Computed values

| Formula | Space group | System | Functional | Remark | Result |
|---|---|---|---|---|---|
| gaseous GeMe2Br2 | - | name: dibromodimethylgermane | PBE0-D3(BJ)//ωB97X-D3(BJ) | not checked against measurements | vertical ionisation energy (VIE) 9.76 eV; adiabatic IE 9.36 eV; adiabatic electron affinity (AEA) 0.95 eV; anion vertical detachment energy 2.63 eV |
| gas-phase dissociative electron attachment e⁻ + PCl2(NEt2) → PCl(NEt2)⁻ + Cl | - | - | PBE0-D3(BJ)//ωB97X-D3(BJ) | not checked against measurements | thermodynamic threshold (T = 0 K) 2.35 eV |
| a free-standing (100) film of 12 cation layers cut from monoclinic (P21/c) Hf0.5Zr0.5O2 | - | Hf and Zr in alternate planes, bare | r²SCAN+rVV10 | this method missed its lab check | cation interlayer relaxation Δd_1,2 vs. bulk (counted from the surface inward, top and bottom averaged) -2.1 %; cation interlayer relaxation Δd_2,3 vs. bulk (counted from the surface inward, top and bottom averaged) 0.2 %; cation interlayer relaxation Δd_3,4 vs. bulk (counted from the surface inward, top and bottom averaged) -0.2 %; cation interlayer relaxation Δd_4,5 vs. bulk (counted from the surface inward, top and bottom averaged) 0.1 %; cation interlayer relaxation Δd_5,6 vs. bulk (counted from the surface inward, top and bottom averaged) 0.0 %; cation interlayer relaxation Δd_6,7 vs. bulk (counted from the surface inward, top and bottom averaged) 0.0 % |
| gaseous Si(vinyl)Cl3 | - | name: trichloro(vinyl)silane | B2GP-PLYP-D3(BJ)//ωB97X-D3(BJ) | not checked against measurements | vertical ionisation energy (VIE) 10.83 eV; adiabatic IE 10.17 eV; adiabatic electron affinity (AEA) 0.30 eV; anion vertical detachment energy 2.46 eV |
| the intermediate in the aqueous cleavage of the Si-C bond of Si(OH)3-CH2OH (a cluster model of a low-k film, as made or after a plasma) by OH⁻ | - | 3 further explicit waters, etchant at 1 mol/L, associative path; at this point: adduct | ωB97M-V/SMD//B3LYP-D4 | - | Wiberg bond index (WBI) for the Si-C bond to the departing group 0.71; IAO atomic charge at the Si centre 1.76 e; partial charge on the leaving carbon from intrinsic atomic orbital analysis -0.49 e |
| amorphous InGaZnO4 cooled from the melt at 3 K/ps | - | Ga atom (bonded to 5 O; 3.41 Å from the defect) at an O vacancy holding two H (charge 0; as two H on metals; the missing O was bonded to 1 In, 1 Ga and 1 Zn; nearest metals Zn at 2.1 Å, In at 2.1 Å, Zn at 2.7 Å, Ga at 3.0 Å and Ga at 3.1 Å) | DFT-r2SCAN | not checked against measurements; a learned potential made the glass; with the core hole its sign may differ | initial-state Ga 1s core-level shift (CLS) from the mean Ga binding energy in the defect-free film 0.20 eV; initial-state chemical shift of the Ga 1s XPS binding energy from the same atom's defect-free value 0.12 eV |
| a-InGaZnO (In:Ga:Zn = 1:2:1) | - | O atom (bonded to 2 Ga and 1 Zn; 3.82 Å from the defect) at interstitial H (charge +1; as a hydroxyl; nearest metals Ga at 2.4 Å, In at 2.6 Å, In at 2.7 Å, In at 2.9 Å and In at 3.0 Å) | DFT-r2SCAN | not checked against measurements; a learned potential made the glass; without the cell's charged background, about 0.2 eV higher per unit of positive charge; with the core hole its sign may differ | initial-state O 1s core-level shift (CLS) from the mean O binding energy in the defect-free film 0.33 eV; initial-state chemical shift of the O 1s XPS binding energy from the same atom's defect-free value 0.02 eV |
| an O vacancy in amorphous In-Zn oxide (In:Zn = 2:1) | - | 168-atom sample no. 1 | DD-PBE0 | a learned potential made the glass; not checked against measurements | activation energy for long-range migration out of the deepest trap site, charge +2 0.90 eV |
| clean Ge(100)-p(2×2) with buckled dimers | - | etch step (*Ge)2(*GeBr)GeBr → (*Ge)2GeBr2 + *Ge (Br moving from its neighbour; once the site has reacted with 1 Br2), surface unit cell of 1.28 nm² | HSE06-D3(BJ)//r²SCAN+rVV10 | not checked against measurements; other bonds change too; the product isn't quite the equation's | reaction energy 0.31 eV |
| N_O in a-In2O3 | - | mean value over the sites | DFT-r2SCAN | a learned potential made the glass; not checked against measurements, and a related check on crystals missed | (+/-) charge transition level above the VBM 0.90 eV |
| the reaction Rh(cod)(Cp)* → Rh(Cp)* + cod* on Rh(111) precovered with 5.1 O per nm² | - | 1.57 nm² cell, cod: 1,5-cyclooctadiene | rev-vdW-DF2 | this method missed its lab check on clean surfaces' barriers; DFT didn't follow the whole path | reaction barrier measured from the adsorbed reactant 1.63 eV |
| Si(100)-(2×1) with two H per dimer, one on each dimer atom | - | methoxo(methyl)bis(methylcyclopentadienyl)hafnium adsorbed, 1.18 nm² surface unit cell | r²SCAN+rVV10 | not checked against measurements | energy of molecular adsorption, with negative values meaning bound -0.67 eV |
| amorphous In-Ga-Zn oxide (In:Ga:Zn = 1:1:4) | - | O atom (bonded to 4 Zn; 3.37 Å from the defect) at interstitial H (charge -1; as a hydroxyl; nearest metals Zn at 2.5 Å, Zn at 2.5 Å, Zn at 2.5 Å, Zn at 2.6 Å and Zn at 3.1 Å) | DFT-r2SCAN | such values missed their lab check; a learned potential made the glass; metals trap two of the electrons, and in HSE06 such forms are almost never as stable as charge +1; the sign means little, as η is near 1 | electric quadrupole coupling constant C_Q of the O-17 nucleus 2.34 MHz; quadrupolar asymmetry parameter ηQ 0.92 |
| [Cr(C3H4N2)(H2O)5]³⁺(aq) ⇌ [Cr(C3H4N2)(OH)(H2O)4]²⁺(aq) + H⁺(aq) | - | ligand, in any protonation state: pyrazole | ωB97M-V/C-PCM//B3LYP-D4 with no outer waters and a literature proton hydration energy | the same calculation in ωB97M-V/SMD missed its lab check | dissociation constant (pKa, 25 °C) -11.9 |
| aqueous cleavage of the Hf-O bond of Hf(OH)3-OZr(OH)3 (a cluster model of doped or mixed HfO2) by HF2⁻ | - | 3 additional explicit waters, etchant concentration 1 mol/L, via initial coordination of the entering group to the metal | LC-ωPBE-D3(BJ)/SMD//B3LYP-D4 | this method missed its lab check; includes the metal's uptake of water; the metal may hold too few waters; forms with a further bridge, which can be much lower, were left out | free energy of intermediate 3 with respect to the isolated reactants at 25 °C (bond not yet cleaved, metal bearing a new group other than water) -130.5 kJ/mol; G(TS4) − G(separated reactants) for Hf-O cleavage at 25 °C -77.7 kJ/mol; ΔG(separated reactants → product complex) at 25 °C -116.4 kJ/mol |
| rutile TiO2 | P42/mnm | Fe on Ti's site, charge +1, spin 3/2, about C2v symmetry, nucleus: Fe with 6 O at 1.77 to 2.04 Å, part of the defect and with the most spin | DD-PBE0 on HSE06 geometries | this charge is never the stable one; the ground state is unsure | Voronoi spin population of the atom 2.542 electrons |
| vanadium on Mo's site beside an adatom of H in free-standing monolayer 2H-MoSe2 | - | - | r²SCAN+rVV10 with spin–orbit coupling | the same atoms are lower as another defect; such values missed their lab check | (0/-) charge transition level above the VBM 1.54 eV; (0/-) charge transition level below the CBM -0.08 eV; ε(0/-1) − E_vac -3.94 eV |
| NiSi | #62 | Si excess of 0.2 at.% | r²SCAN + dilute-defect thermodynamics | this method missed its lab check on diffusion in compounds | effective diffusion activation energy along [100] at 300 °C, Si vacancy mechanism, sum of formation and migration energies 4.13 eV; Q_eff for a-axis diffusion via divacancies at 300 °C, E_f + Em 3.34 eV; apparent activation energy of a-axis diffusion by the Ni interstitial mechanism at 300 °C, including defect formation and migration 4.60 eV; apparent activation energy of a-axis diffusion by the Si interstitial mechanism at 300 °C, including defect formation and migration 3.38 eV |
| monoclinic ZrO2 | P21/c | Nb migration by the vacancy mechanism, path: the lowest for long-range travel along one line, on Zr's site, paired with a vacancy of Zr, charge -3 | DFT-PBEsol | a rival form or path lies close; not checked against measurements | lowest eigenvalue of the saddle-point elastic dipole tensor relative to the orientation-averaged ground state (positive for lattice expansion) -7.7 eV; middle principal value of the elastic dipole difference between the transition state and the orientational average of the ground state, positive for expansion 7.3 eV; ΔP_max, largest principal elastic dipole of the transition state after subtracting the orientation-averaged ground-state dipole (positive for dilatation of the crystal) 11.5 eV |
| β-Si3N4(0001) termination carrying 6.0 NH2 + 6.0 NH per nm² | - | O atom (bonded to N of the surface; accepting 2 H bonds from N) of adsorbed atomic O, surface coverage 0.67 nm⁻² | r²SCAN on r²SCAN+rVV10 geometries | at best metastable, as a reacted form is lower | Bader charge on O in the ground state -0.74 e; Bader charge of O with the core hole (hole charge included) -0.36 e; gain in QTAIM electron population of the adsorbate due to the core hole (exaggerates the charge transfer) 0.62 |
| Si2N2O (amorphous) | - | reaction Si-N + NH3 → Si-NH2 + H-N of one molecule with one Si-N bond, one site picked for a low product, d(Si–N) = 1.87 Å, CN(attacked Si) = 1 O + 3 N, CN(leaving N) = 3 Si, ∠Si–N–Si = 89° and 153° to this bond | r²SCAN+rVV10 | not checked against measurements; a learned potential made the glass | reactant complex energy with respect to the isolated molecule and the empty glass -0.50 eV |
| a-Al2O3 slab with 7.2 surface OH per nm² | - | reaction O-H* + SiMe2(nOct)(NMe2) → O-SiMe2(nOct)* + HNMe2 (SiMe2(nOct)(NMe2) = (dimethylamino)dimethyl(octyl)silane), 2.22 nm² supercell, gas pressure 10 Pa | transition-state theory on rev-vdW-DF2//r²SCAN+rVV10 | this method missed its lab check on sticking probabilities; a lower path may exist; crowded by its periodic images; one patch of a glass that a learned potential made; the slab has a lower form | Arrhenius Ea of the reaction from the adsorbed state at 250 °C 1.08 eV; log10 of the rate constant from the adsorbed state in s⁻¹ at 250 °C 2.7 |
| reaction H2O* + O* → 2 OH* on Ru(0001) precovered with 9.8 CO per nm² | - | 1.02 nm² surface supercell | harmonic transition-state theory on RPBE//rev-vdW-DF2 | - | log10(kf/s⁻¹) at 200 °C, per site at unit coverages 6.6; log10(kf/s⁻¹) at 300 °C, per site at unit coverages 7.7; log10(kf/s⁻¹) at 400 °C, per site at unit coverages 8.4; lg(k_rev/s⁻¹) at 300 °C, site-normalised, unit coverages 9.2 |
| bare 4H-SiC(11-20) | - | etch step CH3F(g) → CH3 (on 1 Si) + F (on 1 Si) (CH3F breaking its C-F bond), 1.07 nm² cell | transition-state theory on rev-vdW-DF2//r²SCAN+rVV10 | not checked against measurements; a lower path may exist; a spin crossing wasn't calculated | log10 of the rate per empty site in s⁻¹ for gas-phase reactant at 1 Torr crossing the barrier at 25 °C 4.7; log10 of the rate per empty site in s⁻¹ for gas-phase reactant at 1 Torr crossing the barrier at 250 °C 3.9; log10 of the rate per empty site in s⁻¹ for gas-phase reactant at 1 Torr crossing the barrier at 600 °C 3.7; log10 k_ads→TS (s⁻¹) at 25 °C, adsorbed state as reactant 5.6; log10 k_ads→TS (s⁻¹) at 250 °C, adsorbed state as reactant 9.1; log10 k_ads→TS (s⁻¹) at 600 °C, adsorbed state as reactant 11.0 |